First-principles data

| compound | space group | theory | remark | ω_max(Γ) [cm⁻¹] |
|---|---|---|---|---|
| NbPt | Amm2 | PET-MAD-S 1.6 (machine-learned potential) | without LO-TO splitting | 215 |